PBE+D3(BJ) run on InGaSe2 (space group P3m1, trigonal), ultrathin sheet, thickness of 3 layers finished: mean distance to the nearest neighbour = 2.571 Å, height between the outermost atoms = 21.41 Å, mean spacing of the layers = 8.144 Å
PET-MAD-S 1.6+D3(BJ) (machine-learned potential) run on HfTiBr6Cl2 (space group P2, monoclinic) finished: volume = 30 Å³ per atom
PBEsol run on 211 MAX phase Zr2CAl, (10-10) slab, 5.7-Å-thick slab finished: density of states within about 0.2 eV of the Fermi level = 0.890 states/eV per atom
PBEsol run on Zr2S2TeSe, ultrathin sheet (remark: doubtful) finished: work function = 5.1 eV
r2SCAN run on AgAl6 (space group C2/m, monoclinic), neutral Ag on the Al site (next to 3 Ag and 9 Al), 28-site supercell finished: density of states within about 0.4 eV of the Fermi level = 0.385 states/eV per atom
HSE06 run on Sr2LaRuO6 (space group R-3, rhombohedral), neutral La on the Sr site, 30-site supercell (remark: not the ground state; doubtful) finished: theoretical widest gap near the Fermi level = 1.139 eV
SCAN run on Si12C10SnGe (space group Amm2) (remark: doubtful: it includes the strain energy of another functional's geometry) finished: energy of mixing from Si6C5Ge and Si6C5Sn in the Pmm2 structure = 3.349 meV/atom
LDA run on HfTaNbC3 (space group P3m1), neutral Ta vacancy, 24-atom cell, from the pure elements (remark: doubtful: it includes the strain energy of another functional's geometry) finished: defect formation energy = 6.7 eV
SevenNet-l3i5 (machine-learned potential) run on L10 CoPd finished: volume = 13 Å³ per atom
PET-OMAD-S+D3(BJ) (machine-learned potential) run on YAgSe2 (space group P3m1, trigonal), (11-20) slab, 8.3-Å-thick slab finished: surface energy = 0.8 J/m²
PBE0@PBE run on SrZrO3 (space group Imma) finished: theoretical band gap = 6.2 eV
r2SCAN run on NiGe (space group Pmmn, orthorhombic), (010) slab, 10.1-Å-thick slab finished: density of states within about 0.2 eV of the Fermi level = 0.391 states/eV per atom
r2SCAN run on HfTi3N2 (space group Amm2, orthorhombic), (010) slab, 3.5-Å-thick slab finished: surface energy = 2.4 J/m²
PBEsol run on Al, slab cut parallel to the (110) plane, thickness of about 10 Å, with substitution of the outermost Al by Co finished: mean distance to the nearest neighbour = 2.389 Å, height between the outermost atoms = 7.382 Å, distance from a replaced site to the nearest atom of the rest of the film = 2.235 Å
PBEsol+D3 run on alpha-MgCl2 (space group R-3m, rhombohedral), ultrathin sheet, thickness of 3 layers finished: mean electron mass = 1.04 electron masses
PBEsol run on InGaAl2Sb3As (space group Pm, monoclinic) finished: volume = 29 Å³ per atom